Calculated properties

Task: estimate the HSE06-D3(BJ)//r²SCAN+rVV10 result for HfCl4 adsorbed on a full inhibitor layer of trimethoxy(propyl)silane (bound by Si(nPr)(OMe)3 + H* → SiC5H13O2* + CH4O; 2.8 per nm²) on OH-terminated amorphous SiO2 (4.1 OH nm⁻²) (surface cell area 1.45 nm²) (remark: not checked against measurements; one patch of a glass that a learned potential made; the slab has a lower form).
Answer: non-dissociative adsorption energy (negative if bound) -0.94 eV